At the GGA-PBEsol level, the (11-20) surface of CSi3 (R3m) (10.2 Å film) shows a γ_surf of 0.97 J/m^2.

At the GGA-PBE level, the (11-20) ZnCdSeTe surface (P3m1, trigonal) (film 6.4 angstroms in thickness) (remark: doubtful: it includes the strain energy of another functional's geometry) shows a γ_surf of 0.22 J/m^2.

According to SevenNet-l3i5 (machine-learned potential), the (11-20) CuAgLi4Sb2 surface (R3m, rhombohedral) (film 9.2 angstroms in thickness) has a γ_surf of 0.38 J/m^2.

At the r²SCAN level, a (1 0 0)-oriented surface of copper gallium oxide (CuGaO2) (Pna21, orthorhombic) (film 13.3 angstroms in thickness) shows a γ_surf of 0.92 J/m^2.

According to PET-OMat-S (machine-learned potential), the (0 0 1) FeB-type titanium monosilicide surface (film 10.0 angstroms in thickness) has a γ_surf of 2.31 J/m^2.

In the lab, TiO2 (rutile, P42/mnm) shows a mean surface energy of 2.2 J/m² (surface enthalpy). At the GGA-PBE level, the (001) surface of baddeleyite-type TiO2 (P21/c) (7.4 Å film) (remark: doubtful: it includes the strain energy of another functional's geometry) shows a γ_surf of 0.52 J/m^2.

At the PET-OMat-S+D3(BJ) (machine-learned potential) level, the (0 1 0) GaIn4P4As surface (Cm, monoclinic) (film 6.2 angstroms in thickness) shows a γ_surf of 0.82 J/m^2.

At the MACE-MPA-0 (machine-learned potential) level, a (10-10)-oriented surface of potassium aluminum molybdate (KAlMo2O8) (P-3m1, trigonal) (film 4.9 angstroms in thickness) shows a γ_surf of 1.74 J/m^2.

At the PW91 level, a (10-10)-oriented surface of rubidium graphite (RbC8) (P6/mmm, hexagonal) (film 4.3 angstroms in thickness) (remark: doubtful: it includes the strain energy of another functional's geometry) shows a γ_surf of 2.75 J/m^2.

According to GGA-PBEsol, the (1 0 1) V4ScN5 surface (P4/mmm, tetragonal) (film 11.3 angstroms in thickness) (remark: doubtful: it includes the strain energy of another functional's geometry) has a γ_surf of -0.17 J/m^2.

According to GGA-PBEsol, the (11-20) surface of InGaPAs (P3m1) (6.1 Å film) has a γ_surf of 0.63 J/m^2.

According to PET-MAD-S 1.6 (machine-learned potential), the (0 1 0) Ta3Hf2C5 surface (Immm, orthorhombic) (film 6.8 angstroms in thickness) has a γ_surf of 1.74 J/m^2.

According to GGA-PBEsol, the (1 1 0) LiAsSe2 surface (C2/m, monoclinic) (film 5.4 angstroms in thickness) has a γ_surf of 0.14 J/m^2.

At the GGA-PBE level, the (1 1 1) fluorite cadmium fluoride surface (Fm-3m, cubic) (film 15.8 angstroms in thickness) shows a γ_surf of 0.32 J/m^2.

At the r²SCAN level, the (110) surface of LaIrP (I41md) (5.8 Å film) (remark: doubtful: it includes the strain energy of another functional's geometry) shows a γ_surf of 1.13 J/m^2.

According to MACE-MPA-0 (machine-learned potential), the (110) surface of ScAg2Al (Fm-3m) (6.9 Å film) has a γ_surf of 1.11 J/m^2.

At the optB88-vdW level, the (1 0 0) CuZrSiAs surface (P4/nmm, tetragonal) (film 7.3 angstroms in thickness) (remark: doubtful: it includes the strain energy of another functional's geometry) shows a γ_surf of 1.79 J/m^2.

At the GGA-PBE level, the (11-20) NiLiO6I surface (P312, trigonal) (film 7.5 angstroms in thickness) shows a γ_surf of 1.24 J/m^2.

According to r²SCAN, the (100) surface of GdRuPdSi2 (I-4m2) (8.2 Å film) (remark: doubtful: it includes the strain energy of another functional's geometry) has a γ_surf of 1.93 J/m^2.

According to PET-MAD-S 1.6 (machine-learned potential), the (1 1 0) LiGe2N3 surface (Cmc21, orthorhombic) (film 9.6 angstroms in thickness) has a γ_surf of 1.50 J/m^2.

According to revPBE, the (10-10) ZnCdMgTe3 surface (P63mc, hexagonal) (film 3.9 angstroms in thickness) (remark: doubtful: it includes the strain energy of another functional's geometry) has a γ_surf of 0.17 J/m^2.

According to MACE-MPA-0 (machine-learned potential), the (1 1 0) PtCo2Fe surface (Pmmm, orthorhombic) (film 4.2 angstroms in thickness) has a γ_surf of 1.76 J/m^2.

At the r²SCAN level, the (11-20) Al2CuAg surface (R3m, rhombohedral) (film 4.3 angstroms in thickness) (remark: doubtful: it includes the strain energy of another functional's geometry) shows a γ_surf of 1.16 J/m^2.

At the MACE-MPA-0 (machine-learned potential) level, the (0 0 1) cubic sodium selenoantimonate surface (film 11.1 angstroms in thickness) shows a γ_surf of 0.20 J/m^2.

According to GGA-PBEsol, the (1 0 0) W4Ti surface (C2/m, monoclinic) (film 12.8 angstroms in thickness) has a γ_surf of 3.68 J/m^2.

At the SevenNet-l3i5 (machine-learned potential) level, a (0 0 1)-oriented surface of yttrium niobate (YNbO4) (P2/c, monoclinic) (film 10.5 angstroms in thickness) shows a γ_surf of 0.80 J/m^2.

At the GGA-PBEsol level, the (10-10) MoTaN2 surface (P-3m1, trigonal) (film 5.0 angstroms in thickness) (remark: doubtful: it includes the strain energy of another functional's geometry) shows a γ_surf of 2.16 J/m^2.

According to PET-OMat-S+D3(BJ) (machine-learned potential), the (11-20) CdMgSe2 surface (P3m1, trigonal) (film 6.5 angstroms in thickness) has a γ_surf of 0.52 J/m^2.

According to GGA-PBEsol, the (0 0 1) C11b niobium disilicide surface (film 12.2 angstroms in thickness) (remark: doubtful: it includes the strain energy of another functional's geometry) has a γ_surf of 2.02 J/m^2.

According to SevenNet-0 (machine-learned potential), the (0 1 0) In3PSb2 surface (Imm2, orthorhombic) (film 6.7 angstroms in thickness) has a γ_surf of 0.29 J/m^2.

According to PBEsol+SOC, a (0001)-oriented surface of ruthenium (Ru) (film 4.3 angstroms in thickness) (remark: doubtful: it includes the strain energy of another functional's geometry) has a γ_surf of 2.91 J/m^2.

As measured, Ni (Fm-3m) has a mean surface energy of 1.82 J/m². At the LDA level, the (0001) surface of hcp Ni (P63/mmc) (12.1 Å film) shows a γ_surf of 2.41 J/m^2.